DFT results

chalcopyrite MgSiP2 [I-42d], +1.5% shear strain between [100] and [001] | DSH | calculated minimum vertical band gap: 2.188 eV; vs lab value: unstrained MgSiP2 (chalcopyrite, I-42d): band gap = 2.03 eV (298 K, pseudodirect, E perpendicular to c, photoconductivity)
CdHg3S3Te [R3m] | Stillinger-Weber (force field) | mean atomic volume: 27.0 Å^3/atom
bismuth oxytelluride [I4/mmm], +0.8% biaxial strain in the (001) plane | PBEsol | calculated bandgap energy: 0.00 eV
Co4Pt2Ni2Al3Si [Fmm2] | PBEsol | Poisson's ratio from the Hill-averaged bulk and shear moduli: 0.420 | longitudinal wave speed cL in a polycrystal: 4.714 km/s | polycrystalline shear wave velocity: 1.746 km/s | θD^el: 247.6 K
Au2Ga2LaZn [P-3m1] | PBEsol (remark: without LO-TO splitting) | highest-frequency Γ mode without LO–TO splitting: 191 1/cm
ScAgCuIn [F-43m] | SCAN | formation energy: -0.37 eV per atom
Se2Sr [I4/mmm] | SCAN+rVV10 | formation energy: -1.49 eV per atom
HfRhIrSn [F-43m] | r2SCAN | formation energy: -0.70 eV per atom
BaIn2S2Se2 [Cccm] | HSE06 | calculated minimum vertical band gap: 3.013 eV
MgNb2O6 [P21/c] | PBEsol | VRH shear modulus G: 61.75 GPa | Young's modulus E in the Hill approximation: 156.6 GPa | total energy with respect to the Pbcn structure: 75.00 meV per atom | Poisson's ratio from the Hill-averaged bulk and shear moduli: 0.268 | longitudinal wave speed cL in a polycrystal: 6.404 km/s
Cl6CsLiTe [P312], at 6 GPa | HSE06 | calculated minimum vertical band gap: 3.129 eV
BiCdF8Sb [Cm] | r²SCAN+D3(BJ) (remark: doubtful) | harmonic average of the effective mass of holes over crystal directions: 2.247 mₑ
SrMgAgSi2 [I-4m2] | HSE06 | formation energy: -0.35 eV per atom
Au3Cl4Cu [I-42m] | PBEsol | mean atomic volume: 23.3 Å^3/atom
AuNb3Ta [Cmmm] | BEEF-vdW | formation energy: -0.05 eV per atom
titanium monofluoride [R-3m], at 3 GPa | HSE06+D3(BJ) | wavenumber of the lowest-lying optical phonon at the Brillouin zone centre (negative if imaginary): 177.0 1/cm
WRe2O8 [P-3m1] | r²SCAN+rVV10 | density ρ: 6.875 g/cm3 | mean NN distance: 1.783 Å | lattice parameter a: 5.613 Å | c-axis lattice parameter: 6.057 Å
Mo2Si3Ti [Amm2] | SevenNet-l3i5 (machine-learned potential) (remark: without LO-TO splitting) | highest-frequency Γ mode without LO–TO splitting: 384 1/cm
Sb2TaTi5 [P-4m2] | PET-OMat-S (machine-learned potential) | compression modulus: 116 GPa
Pd3PtSn4 [Pm] | PBEsol | mean atomic volume: 19.0 Å^3/atom
Ag2Na4ORb2S3 [Pm] | PBEsol (remark: doubtful: two programs disagree under PBEsol) | calculated bandgap energy: 1.81 eV
ordered In0.5Ga0.5As [Cm], +1.5% biaxial strain in the (001) plane, other dimensions held | MACE-MPA-0 (machine-learned potential) | wavenumber of the lowest-lying optical phonon at the Brillouin zone centre (negative if imaginary): 49.27 1/cm
Ba3BrCl5 [Amm2] | PBEsol | mean atomic volume: 29.1 Å^3/atom
ordered Al0.75Ga0.25P0.5As0.5 [Amm2], -0.8% uniaxial strain along [100] | r2SCAN | εs: 10.4